PET-OMat-S (machine-learned potential) predicts that Ag$_2$RuW (No. 119) (remark: without LO-TO splitting) has an ω$_{max}$(Γ) of 199 cm-1.
MACE-MPA-0 (machine-learned potential) gives ZnHgTe$_2$ (No. 160) (remark: without LO-TO splitting) an ω$_{max}$(Γ) of 168 cm-1.
GGA-PBEsol gives Sn$_3$Zn$_4$GeN$_8$ (No. 1) (P = 10 GPa) (remark: without LO-TO splitting) an ω$_{max}$(Γ) of 736 cm-1.
GGA-PBEsol predicts that CaMg5As4 (P-3m1) (-1.5% biaxial strain in the (10-10) plane) (remark: without LO-TO splitting) has an ω$_{max}$(Γ) of 286 cm-1.
GGA-PBEsol gives Rb2ZnO2 (Ibam) (remark: without LO-TO splitting) an ω$_{max}$(Γ) of 464 cm-1.
GGA-PBEsol predicts that NbLaSr$_2$O$_6$ (No. 148) (remark: without LO-TO splitting) has an ω$_{max}$(Γ) of 746 cm-1.
MACE-MPA-0 (machine-learned potential) gives GeS2 (I-42d) (+1.2% uniaxial strain along [110]) (remark: without LO-TO splitting) an ω$_{max}$(Γ) of 351 cm-1.
PET-OMat-S (machine-learned potential) predicts that GaCuPdIr (No. 216) (P = 5 GPa) (remark: without LO-TO splitting) has an ω$_{max}$(Γ) of 218 cm-1.
r²SCAN gives calcium trisulfide (No. 41) ((001) in-plane biaxial strain of -0.75%) (remark: without LO-TO splitting) an ω$_{max}$(Γ) of 494 cm-1.
GGA-PBEsol predicts that cesium tin chloride (No. 140) (remark: without LO-TO splitting) has an ω$_{max}$(Γ) of 237 cm-1.
GGA-PBEsol gives Zn$_3$AuNi$_2$ (No. 123) (keeping the Ni$_2$AuCu$_3$ lattice) (remark: without LO-TO splitting) an ω$_{max}$(Γ) of 269 cm-1.
GGA-PBEsol gives TaAlPb$_2$O$_6$ (No. 148) (remark: without LO-TO splitting) an ω$_{max}$(Γ) of 822 cm-1.